Relaxed structures from a DFT study of SiH2 adsorbed on Si-terminated Mo3Si(110) precovered with 14.8 Si per nm²

They can include metastable forms and reference structures, such as a clean host or a free molecule. Learned potentials proposed many of the starting structures, and made any amorphous part.

A slab (H2Mo48Si45), relaxed in rev-vdW-DF2 with the first 32 atoms held:
95
Lattice="11.9807 0 0 -3.9936 11.2955 0 0 0 25" pbc="T T F"
Si 5.99 0 6
Si 9.984 1.412 6
Si 1.997 2.824 6
Si 5.99 4.236 6
Si -1.997 5.648 6
Si 1.997 7.06 6
Si 5.99 8.472 6
Si -1.997 9.884 6
Mo 0.499 0.706 6.865
Mo 3.494 0.706 6.865
Mo -0.499 3.53 6.865
Mo 8.486 3.53 6.865
Mo 4.493 6.354 6.865
Mo 7.488 6.354 6.865
Mo 0.499 9.178 6.865
Mo 3.494 9.178 6.865
Mo 7.987 0.706 7.729
Mo 5.99 2.118 7.729
Mo 3.994 3.53 7.729
Mo 1.997 4.942 7.729
Mo 0 6.354 7.729
Mo -1.997 7.766 7.729
Mo 7.987 9.178 7.729
Mo 5.99 10.589 7.729
Mo 1.498 2.118 8.594
Mo 10.483 2.118 8.594
Mo 6.489 4.942 8.594
Mo 9.485 4.942 8.594
Mo 2.496 7.766 8.594
Mo 5.491 7.766 8.594
Mo -1.498 10.589 8.594
Mo 1.498 10.589 8.594
Si 11.977 0.001 9.444
Si 3.999 1.395 9.431
Si -0.013 4.227 9.444
Si 3.998 5.642 9.444
Si -0.006 8.489 9.435
Si 3.99 9.881 9.433
Si 7.993 2.824 9.47
Si 7.99 7.051 9.473
Mo 9.44 0.643 10.299
Mo 6.539 0.744 10.322
Mo 5.475 3.506 10.305
Mo 2.539 3.589 10.311
Mo 1.464 6.291 10.286
Mo -1.475 6.41 10.312
Mo -2.545 9.117 10.338
Mo 6.529 9.207 10.308
Mo 1.999 0.699 11.108
Mo 3.978 7.754 11.08
Mo 1.998 9.161 11.139
Mo 0.011 2.124 11.166
Mo 9.965 3.541 11.159
Mo 7.954 4.942 11.2
Mo 5.974 6.364 11.163
Mo 0.016 10.584 11.242
Mo 4.447 2.005 12.047
Mo 0.379 4.855 12.117
Mo -0.388 7.926 12.103
Mo 4.375 10.424 12.146
Mo 7.588 10.67 12.141
Mo 7.62 2.183 12.211
Mo 3.544 5.078 12.258
Mo 8.393 7.669 12.28
Si 9.988 1.242 12.653
Si 2.105 2.936 12.688
Si -1.934 5.783 12.737
Si 1.913 6.96 12.665
Si 5.942 8.526 12.681
Si 6.084 0.13 12.771
Si 5.872 4.076 12.77
Si -2.085 9.809 12.756
Si 0.898 1.05 13.601
Si -0.79 3.159 13.62
Si 3.239 0.507 13.667
Si 5.234 6.322 13.712
Si 2.883 8.999 13.71
Si 8.847 3.812 13.769
Si 7.557 5.827 13.847
Si 0.628 9.742 13.834
Si 0.024 6.479 14.214
Si 8.542 0.468 14.404
Si 5.506 2.153 14.364
Si 7.477 9.278 14.381
Si -1.273 8.445 14.622
Si 2.635 4.232 14.651
Si 3.109 6.57 14.73
Si 4.926 9.456 14.848
Si 11.039 0.302 14.852
Si 0.348 4.417 15.234
Si 7.664 2.41 15.285
Si 8.595 7.447 15.251
Si 4.09 3.024 16.039
H 3.349 1.959 16.794
H 4.83 3.872 17.03

A slab (H2Mo48Si45), relaxed in rev-vdW-DF2 with the first 32 atoms held:
95
Lattice="11.9807 0 0 -3.9936 11.2955 0 0 0 25" pbc="T T F"
Si 5.99 0 6
Si 9.984 1.412 6
Si 1.997 2.824 6
Si 5.99 4.236 6
Si -1.997 5.648 6
Si 1.997 7.06 6
Si 5.99 8.472 6
Si -1.997 9.884 6
Mo 0.499 0.706 6.865
Mo 3.494 0.706 6.865
Mo -0.499 3.53 6.865
Mo 8.486 3.53 6.865
Mo 4.493 6.354 6.865
Mo 7.488 6.354 6.865
Mo 0.499 9.178 6.865
Mo 3.494 9.178 6.865
Mo 7.987 0.706 7.729
Mo 5.99 2.118 7.729
Mo 3.994 3.53 7.729
Mo 1.997 4.942 7.729
Mo 0 6.354 7.729
Mo -1.997 7.766 7.729
Mo 7.987 9.178 7.729
Mo 5.99 10.589 7.729
Mo 1.498 2.118 8.594
Mo 10.483 2.118 8.594
Mo 6.489 4.942 8.594
Mo 9.485 4.942 8.594
Mo 2.496 7.766 8.594
Mo 5.491 7.766 8.594
Mo -1.498 10.589 8.594
Mo 1.498 10.589 8.594
Si 0.002 0 9.444
Si 7.98 2.82 9.437
Si 0.009 4.235 9.446
Si 4.001 5.64 9.426
Si 7.981 7.066 9.424
Si 3.996 9.902 9.435
Si 3.987 1.399 9.461
Si -0.007 8.482 9.468
Mo 9.433 0.656 10.336
Mo 6.526 0.757 10.328
Mo 5.464 3.475 10.319
Mo 2.539 3.597 10.324
Mo 1.459 6.306 10.324
Mo -1.455 6.393 10.308
Mo -2.538 9.114 10.33
Mo 6.514 9.242 10.315
Mo 0.014 2.105 11.143
Mo 9.994 3.505 11.104
Mo 8.013 4.946 11.121
Mo 4.009 7.78 11.069
Mo 2.017 9.172 11.109
Mo 1.996 0.687 11.167
Mo 6.005 6.366 11.19
Mo 0.016 10.585 11.243
Mo 3.663 5.141 12.134
Mo 8.369 7.61 12.113
Mo 7.593 10.715 12.147
Mo 4.37 2.011 12.16
Mo 7.536 2.242 12.193
Mo 0.393 4.813 12.178
Mo -0.394 7.827 12.206
Mo 4.42 10.464 12.242
Si 6.067 0.097 12.734
Si 9.963 1.338 12.704
Si 2.09 3.008 12.718
Si 5.986 4.172 12.725
Si -1.938 5.783 12.744
Si 2.042 6.998 12.682
Si 6.048 8.557 12.712
Si -2.075 9.686 12.741
Si 8.401 4.129 13.634
Si 0.855 1.095 13.708
Si 10.737 3.459 13.658
Si 2.753 9.106 13.676
Si 3.131 0.338 13.76
Si 5.311 6.472 13.846
Si 0.415 9.57 13.878
Si 4.085 3.583 14.289
Si 7.953 9.113 14.251
Si 0.63 6.076 14.416
Si 9.041 0.194 14.618
Si 5.182 1.402 14.617
Si 0.856 3.557 14.746
Si 3.163 5.795 14.702
Si 9.013 7.032 14.664
Si 4.849 9.049 14.769
Si 7.526 2.01 14.86
Si 7.163 5.56 15.105
Si -0.725 7.85 15.091
Si 7.407 11.21 15.152
Si 7.352 3.701 16.537
H 8.655 3.877 17.26
H 6.269 3.399 17.524

A slab (H2Mo48Si45), relaxed in rev-vdW-DF2 with the first 32 atoms held:
95
Lattice="11.9807 0 0 -3.9936 11.2955 0 0 0 25" pbc="T T F"
Si 5.99 0 6
Si 9.984 1.412 6
Si 1.997 2.824 6
Si 5.99 4.236 6
Si -1.997 5.648 6
Si 1.997 7.06 6
Si 5.99 8.472 6
Si -1.997 9.884 6
Mo 0.499 0.706 6.865
Mo 3.494 0.706 6.865
Mo -0.499 3.53 6.865
Mo 8.486 3.53 6.865
Mo 4.493 6.354 6.865
Mo 7.488 6.354 6.865
Mo 0.499 9.178 6.865
Mo 3.494 9.178 6.865
Mo 7.987 0.706 7.729
Mo 5.99 2.118 7.729
Mo 3.994 3.53 7.729
Mo 1.997 4.942 7.729
Mo 0 6.354 7.729
Mo -1.997 7.766 7.729
Mo 7.987 9.178 7.729
Mo 5.99 10.589 7.729
Mo 1.498 2.118 8.594
Mo 10.483 2.118 8.594
Mo 6.489 4.942 8.594
Mo 9.485 4.942 8.594
Mo 2.496 7.766 8.594
Mo 5.491 7.766 8.594
Mo -1.498 10.589 8.594
Mo 1.498 10.589 8.594
Si 11.978 0.001 9.441
Si 4.003 1.392 9.439
Si -0.017 4.231 9.442
Si 3.997 5.643 9.437
Si 4.001 9.883 9.431
Si 7.991 2.829 9.476
Si 7.986 7.063 9.462
Si -0.002 8.495 9.465
Mo 9.437 0.665 10.299
Mo 6.525 0.766 10.344
Mo 5.47 3.479 10.311
Mo 2.523 3.578 10.327
Mo 1.459 6.315 10.313
Mo -1.48 6.41 10.298
Mo -2.514 9.127 10.339
Mo 6.545 9.222 10.297
Mo 1.985 0.734 11.076
Mo -0.001 2.124 11.142
Mo 5.986 6.363 11.142
Mo 3.967 7.766 11.131
Mo 2.005 9.186 11.091
Mo 9.96 3.526 11.214
Mo 7.974 4.955 11.162
Mo -0.009 10.608 11.275
Mo 4.354 2.008 12.128
Mo 0.381 4.795 12.11
Mo 3.64 5.061 12.116
Mo 4.4 10.48 12.124
Mo 7.594 10.715 12.139
Mo 8.369 7.694 12.24
Mo -0.376 7.859 12.182
Mo 7.523 2.228 12.327
Si 9.961 1.268 12.672
Si 5.942 4.148 12.737
Si -1.988 5.784 12.7
Si 5.974 8.575 12.661
Si 6.087 0.054 12.761
Si 2.026 2.985 12.785
Si 1.922 6.85 12.755
Si -2.075 9.803 12.756
Si 1.067 0.938 13.6
Si 3.288 8.666 13.578
Si 1.033 9.343 13.579
Si 3.356 0.311 13.737
Si -0.997 3.278 13.734
Si 5.14 6.475 13.704
Si 8.672 3.924 13.828
Si 7.499 5.991 13.925
Si 3.96 3.618 14.295
Si -0.282 6.208 14.308
Si 8.381 0.519 14.388
Si 5.585 1.813 14.392
Si 7.37 9.434 14.412
Si -1.278 8.401 14.622
Si 3.074 5.871 14.727
Si 11.042 0.55 14.775
Si 0.948 4.2 14.784
Si 4.931 9.578 14.955
Si 8.546 7.63 15.268
Si 7.594 2.455 15.401
Si -0.342 10.31 15.725
H 0.939 10.285 16.503
H -1.432 10.832 16.629

A slab (H2Mo48Si45), relaxed in rev-vdW-DF2 with the first 32 atoms held:
95
Lattice="11.9807 0 0 -3.9936 11.2955 0 0 0 25" pbc="T T F"
Si 5.99 0 6
Si 9.984 1.412 6
Si 1.997 2.824 6
Si 5.99 4.236 6
Si -1.997 5.648 6
Si 1.997 7.06 6
Si 5.99 8.472 6
Si -1.997 9.884 6
Mo 0.499 0.706 6.865
Mo 3.494 0.706 6.865
Mo -0.499 3.53 6.865
Mo 8.486 3.53 6.865
Mo 4.493 6.354 6.865
Mo 7.488 6.354 6.865
Mo 0.499 9.178 6.865
Mo 3.494 9.178 6.865
Mo 7.987 0.706 7.729
Mo 5.99 2.118 7.729
Mo 3.994 3.53 7.729
Mo 1.997 4.942 7.729
Mo 0 6.354 7.729
Mo -1.997 7.766 7.729
Mo 7.987 9.178 7.729
Mo 5.99 10.589 7.729
Mo 1.498 2.118 8.594
Mo 10.483 2.118 8.594
Mo 6.489 4.942 8.594
Mo 9.485 4.942 8.594
Mo 2.496 7.766 8.594
Mo 5.491 7.766 8.594
Mo -1.498 10.589 8.594
Mo 1.498 10.589 8.594
Si 4.001 1.397 9.429
Si -0.02 4.231 9.435
Si 3.999 5.647 9.45
Si 0.004 8.489 9.449
Si 3.986 9.876 9.441
Si 7.98 11.285 9.426
Si 8.002 2.832 9.484
Si 7.995 7.06 9.462
Mo 9.428 0.646 10.284
Mo 6.526 0.77 10.338
Mo 5.476 3.482 10.308
Mo 2.525 3.586 10.323
Mo 1.464 6.269 10.306
Mo -1.474 6.402 10.32
Mo -2.526 9.117 10.329
Mo 6.549 9.219 10.312
Mo 1.981 0.726 11.061
Mo 0.004 2.111 11.09
Mo 6.017 6.38 11.134
Mo 3.998 7.759 11.126
Mo 2.005 9.156 11.128
Mo 9.975 3.524 11.232
Mo 7.992 4.959 11.178
Mo 0.001 10.589 11.266
Mo 4.359 2.024 12.075
Mo -0.361 7.85 12.13
Mo 4.38 10.459 12.131
Mo 0.385 4.729 12.15
Mo 3.611 5.043 12.192
Mo 7.593 10.74 12.156
Mo 8.444 7.734 12.342
Mo 7.495 2.224 12.366
Si 9.937 1.274 12.617
Si 6.08 0.053 12.73
Si 2.032 2.913 12.744
Si 5.951 4.184 12.723
Si 1.903 6.89 12.683
Si 5.993 8.606 12.682
Si -2.069 9.879 12.697
Si -1.977 5.756 12.753
Si 1.15 0.884 13.627
Si 5.125 6.544 13.638
Si 3.046 8.811 13.688
Si 0.757 9.513 13.749
Si 3.513 0.286 13.805
Si -1.134 3.217 13.814
Si 8.582 3.935 13.9
Si 7.44 6 13.878
Si 3.976 3.615 14.273
Si -0.222 6.387 14.282
Si 8.498 0.55 14.421
Si 5.565 1.852 14.36
Si -1.56 8.395 14.474
Si 7.361 9.524 14.457
Si 0.699 4.329 14.681
Si 3.038 6.28 14.687
Si 11.034 0.725 14.751
Si 4.906 9.587 14.885
Si 7.552 2.405 15.443
Si 8.395 7.626 15.363
Si 2.377 3.382 15.988
H 2.048 1.966 16.365
H 2.669 4.161 17.229

A slab (H2Mo48Si45), relaxed in rev-vdW-DF2 with the first 32 atoms held:
95
Lattice="11.9807 0 0 -3.9936 11.2955 0 0 0 25" pbc="T T F"
Si 5.99 0 6
Si 9.984 1.412 6
Si 1.997 2.824 6
Si 5.99 4.236 6
Si -1.997 5.648 6
Si 1.997 7.06 6
Si 5.99 8.472 6
Si -1.997 9.884 6
Mo 0.499 0.706 6.865
Mo 3.494 0.706 6.865
Mo -0.499 3.53 6.865
Mo 8.486 3.53 6.865
Mo 4.493 6.354 6.865
Mo 7.488 6.354 6.865
Mo 0.499 9.178 6.865
Mo 3.494 9.178 6.865
Mo 7.987 0.706 7.729
Mo 5.99 2.118 7.729
Mo 3.994 3.53 7.729
Mo 1.997 4.942 7.729
Mo 0 6.354 7.729
Mo -1.997 7.766 7.729
Mo 7.987 9.178 7.729
Mo 5.99 10.589 7.729
Mo 1.498 2.118 8.594
Mo 10.483 2.118 8.594
Mo 6.489 4.942 8.594
Mo 9.485 4.942 8.594
Mo 2.496 7.766 8.594
Mo 5.491 7.766 8.594
Mo -1.498 10.589 8.594
Mo 1.498 10.589 8.594
Si 4.001 1.394 9.42
Si -0.008 4.244 9.44
Si 3.999 5.652 9.449
Si 0.002 8.484 9.445
Si 7.987 11.288 9.441
Si 7.987 2.825 9.461
Si 7.984 7.061 9.462
Si 3.997 9.874 9.451
Mo 9.434 0.66 10.293
Mo 6.531 0.766 10.33
Mo 5.476 3.482 10.306
Mo 2.514 3.579 10.316
Mo 1.474 6.299 10.34
Mo -1.478 6.399 10.309
Mo -2.532 9.113 10.33
Mo 6.554 9.227 10.322
Mo 1.991 0.734 11.087
Mo -0.013 2.116 11.096
Mo 6.012 6.379 11.147
Mo 2.002 9.159 11.111
Mo 9.947 3.52 11.151
Mo 7.97 4.95 11.167
Mo 3.985 7.762 11.154
Mo 0.002 10.585 11.245
Mo 4.36 2.015 12.061
Mo 3.616 5.055 12.128
Mo -0.359 7.794 12.146
Mo 0.387 4.731 12.15
Mo 4.407 10.49 12.152
Mo 7.591 10.774 12.187
Mo 7.498 2.208 12.335
Mo 8.423 7.74 12.347
Si 9.931 1.328 12.641
Si 6.093 0.037 12.712
Si 5.914 4.148 12.741
Si -2.014 5.742 12.707
Si 5.984 8.614 12.688
Si -2.055 9.851 12.682
Si 2.037 2.903 12.757
Si 1.926 6.834 12.833
Si 1.253 0.807 13.628
Si -1.149 3.385 13.637
Si 3.076 8.819 13.596
Si 5.023 6.568 13.655
Si 0.77 9.434 13.707
Si 3.576 0.213 13.818
Si 7.346 5.997 13.836
Si 8.511 3.937 13.88
Si 3.889 3.544 14.28
Si 5.48 1.727 14.4
Si -0.366 6.161 14.356
Si -1.571 8.307 14.423
Si 8.514 0.524 14.472
Si 7.351 9.432 14.499
Si 10.989 0.544 14.707
Si 1.077 4.258 14.677
Si 3.098 5.775 14.824
Si 4.882 9.511 14.92
Si 7.487 2.39 15.411
Si 8.411 7.534 15.371
Si -0.005 2.44 15.874
H 1.095 1.832 16.704
H 10.914 2.962 16.8

A slab (Mo48Si44), relaxed in rev-vdW-DF2 with the first 32 atoms held:
92
Lattice="11.9807 0 0 -3.9936 11.2955 0 0 0 25" pbc="T T F"
Si 5.99 0 6
Si 9.984 1.412 6
Si 1.997 2.824 6
Si 5.99 4.236 6
Si -1.997 5.648 6
Si 1.997 7.06 6
Si 5.99 8.472 6
Si -1.997 9.884 6
Mo 0.499 0.706 6.865
Mo 3.494 0.706 6.865
Mo -0.499 3.53 6.865
Mo 8.486 3.53 6.865
Mo 4.493 6.354 6.865
Mo 7.488 6.354 6.865
Mo 0.499 9.178 6.865
Mo 3.494 9.178 6.865
Mo 7.987 0.706 7.729
Mo 5.99 2.118 7.729
Mo 3.994 3.53 7.729
Mo 1.997 4.942 7.729
Mo 0 6.354 7.729
Mo -1.997 7.766 7.729
Mo 7.987 9.178 7.729
Mo 5.99 10.589 7.729
Mo 1.498 2.118 8.594
Mo 10.483 2.118 8.594
Mo 6.489 4.942 8.594
Mo 9.485 4.942 8.594
Mo 2.496 7.766 8.594
Mo 5.491 7.766 8.594
Mo -1.498 10.589 8.594
Mo 1.498 10.589 8.594
Si 7.982 2.825 9.409
Si 0.012 4.243 9.44
Si 3.992 5.644 9.421
Si 7.986 7.063 9.422
Si 3.997 9.903 9.425
Si -3.986 11.285 9.446
Si 3.98 1.402 9.474
Si -0.003 8.478 9.474
Mo 9.451 0.64 10.338
Mo 6.516 0.763 10.316
Mo 5.429 3.474 10.309
Mo 2.558 3.602 10.319
Mo 1.441 6.303 10.345
Mo -1.455 6.406 10.327
Mo -2.531 9.115 10.324
Mo 6.519 9.246 10.334
Mo 4.005 7.778 11.04
Mo -0.006 2.101 11.111
Mo 9.993 3.509 11.076
Mo 7.997 4.937 11.132
Mo 5.995 6.37 11.142
Mo 2.017 9.186 11.116
Mo 2.002 0.693 11.2
Mo 0.014 10.592 11.224
Mo 7.565 2.243 12.065
Mo 8.359 7.626 12.088
Mo 0.341 4.794 12.188
Mo 3.638 5.151 12.153
Mo 4.425 10.442 12.201
Mo 7.601 10.749 12.206
Mo 4.389 2.048 12.292
Mo -0.399 7.818 12.283
Si 2.015 2.958 12.629
Si 6.067 0.148 12.734
Si 9.95 1.353 12.724
Si 5.955 4.158 12.669
Si -2.022 5.749 12.746
Si 2.042 7.041 12.684
Si 6.014 8.505 12.725
Si -2.067 9.704 12.72
Si 10.607 3.485 13.725
Si 2.575 9.226 13.71
Si 0.994 1.007 13.843
Si 8.195 4.038 13.828
Si 5.473 6.309 13.838
Si 3.302 0.366 13.963
Si 0.196 9.478 14.146
Si 7.952 9.023 14.237
Si 3.513 3.69 14.406
Si 0.648 6.029 14.426
Si 7.061 1.651 14.483
Si 9.028 0.202 14.651
Si 0.883 3.47 14.704
Si 3.201 6.055 14.695
Si 8.815 6.832 14.662
Si 4.746 9.124 14.69
Si -0.906 7.626 15.082
Si 7.399 11.113 15.125
Si 4.733 1.842 15.175
Si 7.029 5.358 15.494
